First-principles data

1. GdC2 (C2/c): PET-OMat-S (machine-learned potential) bulk modulus K 88 GPa
2. Pb₃BeS₄ (P4/mmm): PET-MAD-S 1.6 (machine-learned potential) bulk modulus K 32 GPa